Simulation summary

When the reaction PhPO3H2 → C6H6O3P* + H* (by O-H scission, opening one of the surface's Si-O bonds; PhPO3H2 = phenylphosphonic acid) on non-crystalline SiO2 with 4.1 surface OH groups per square nanometer (1.45 nm² supercell, gas pressure 10 Pa) is calculated with transition-state theory on r²SCAN+rVV10 (remark: this method missed its lab check on sticking probabilities; one patch of a glass that a learned potential made; the slab has a lower form; with estimated vibrations), the log10 of the prefactor of the reaction from the adsorbed state in s⁻¹ (250 °C) is 12.4 and the log10 of the rate constant of the reaction from the adsorbed state in s⁻¹ (250 °C) is 1.1.
We ran HSE06 ΔSCF on r²SCAN+rVV10 geometries on a surface N atom (bonded to 2 H and Si, and to Cl of the adsorbate; level with the adsorbate-free surface's top heavy atom) beside intact adsorbed ClF3 on β-Si3N4 (0001) facet functionalized with NH2 at 6.0/nm² and NH at 6.0/nm² (adsorbed at an areal density of 0.67/nm²) (remark: its lab check passed, but had no case like this; at best metastable, as a reacted form is lower) and found that its core-level N 1s binding energy (from the vacuum level of the adsorbate-free surface, calibrated to one measured line) is 403.54 eV and its core-level N 1s binding-energy shift (relative to the substrate's own line) is 3.10 eV.
We ran r²SCAN + Boltzmann transport with a constant mean free path on AlB2-type MgB2 in P6/mmm (r2SCAN structure) (remark: this method missed its lab check) and found that its apparent carrier density from the size of the mean Hall coefficient at 295 K is 6.49 ×10²² cm⁻³ and its Hall mobility at 295 K per nm of mean free path is 1.04 cm²/(V s).
When W(CH3)4* → W(CH3)3* + CH3* on Si-terminated tetragonal WSi2(112) is calculated with harmonic transition-state theory on r²SCAN+rVV10//rev-vdW-DF2 (remark: the same calculation in rev-vdW-DF2 missed its lab check on barriers; no saddle, as the path falls straight to the products), the log10 of the forward rate constant in s⁻¹ (200 °C) is 11.5, the log10 of the forward rate constant in s⁻¹ (300 °C) is 11.7, the log10 of the forward rate constant in s⁻¹ (400 °C) is 11.8 and the log10 of the backward rate constant in s⁻¹ (300 °C, per site at unit coverages) is 0.6.